According to PBEsol ΔSCF on r²SCAN+rVV10 geometries, a Cl atom (bonded to Mo, and to Hf of the surface; accepting an H bond from O) of intact adsorbed MoOCl4 on amorphous HfO2 with 6.7 OH per nm² (coverage 0.84 per nm²) (remark: its lab check passed, but had no case like this; one small patch, and a learned potential made the glass; at best metastable, as a reacted form is lower; a bond of the surface opens) has a core-level Cl 2p3/2 binding energy (from the vacuum level of the adsorbate-free surface, calibrated to one measured line) of 203.25 eV.
At the r²SCAN ΔSCF on r²SCAN+rVV10 geometries level, a Cl atom (bonded to Zr) of intact adsorbed ZrCl4 on 0.25 ML O(hcp)/Ru(0001)-(2×2) (surface coverage 0.99 nm⁻²) (remark: its lab check passed, but had no case like this) shows a core-level Cl 2p3/2 binding energy (from the Fermi level, calibrated to one measured line) of 198.43 eV.
At the HSE06 ΔSCF on r²SCAN+rVV10 geometries level, a Cl atom (bonded to W; one of 6 alike) of gaseous tungsten hexachloride (WCl6) (isolated gas-phase molecule) (remark: its lab check passed, but lacked some of these elements) shows a core-level Cl 2p3/2 binding energy (from the vacuum level, calibrated to one measured line) of 205.73 eV and a core-level Cl 2p3/2 binding-energy shift (relative to Cl bonded to H in gaseous HCl) of -1.66 eV.
At the PBEsol ΔSCF on r²SCAN+rVV10 geometries level, a Cl atom (in Cl3Hf; bonded to Hf; Cl-Hf 2.35 Å; one of 2 alike) of the adsorbed product of the step O-H* + HfCl4 → O-HfCl3* + HCl on hydroxylated anatase TiO2(001), with 4.7 terminal OH per nm² (coverage 0.78 per nm²) (remark: its lab check passed, but had no case like this; the real surface's full reconstruction is left out; the product may have lower forms) shows a core-level Cl 2p3/2 binding energy (from the vacuum level of the adsorbate-free surface, calibrated to one measured line) of 203.81 eV.
At the r²SCAN ΔSCF on r²SCAN+rVV10 geometries level, a Cl atom (in a molecule with no bond to the surface; bonded to 3 F) of intact adsorbed ClF3 on amorphous SiO2 with a surface OH density of 4.1 nm⁻² (surface coverage 0.69 nm⁻²) (remark: its lab check passed, but had no case like this; one small patch, and a learned potential made the glass; the surface is metastable, as it has a lower form; less sure, as electrons probably drifted into a level that the hole pulls down; a charge-transfer final state, so the main line may lie higher) shows a core-level Cl 2p3/2 binding energy (from the vacuum level of the adsorbate-free surface, calibrated to one measured line) of 211.23 eV.
According to HSE06 ΔSCF on r²SCAN+rVV10 geometries, a Cl atom (bonded to Ge of the surface) of reacted HCl (split into Cl (on Ge) and H (on Ge)) on p(2×2) asymmetric-dimer reconstruction of clean Ge(100) (surface coverage 0.78 nm⁻²) (remark: other products may be lower) has a core-level Cl 2p3/2 binding energy (from the vacuum level of the adsorbate-free surface, calibrated to one measured line) of 203.04 eV.
According to PBEsol ΔSCF on r²SCAN+rVV10 geometries, a Cl atom (bonded to 3 Mo of the surface; one of 2 alike) of the adsorbed product of the step SiH2Cl* → SiH2* + Cl* (earlier: SiH2Cl2 dissociates at its bond to Cl) on clean (110) surface of molybdenum (surface coverage 0.89 nm⁻²) (remark: its lab check passed, but had no case like this; the product may have lower forms) has a core-level Cl 2p3/2 binding energy (from the Fermi level, calibrated to one measured line) of 199.42 eV.
According to PBEsol ΔSCF on r²SCAN+rVV10 geometries, a Cl atom (bonded to As, and to Cu of the surface) of intact adsorbed AsCl3 on clean (111) surface of copper (surface coverage 1.14 nm⁻²) (remark: its lab check passed, but had no case like this; at best metastable, as a reacted form is lower) has a core-level Cl 2p3/2 binding energy (from the Fermi level, calibrated to one measured line) of 198.39 eV.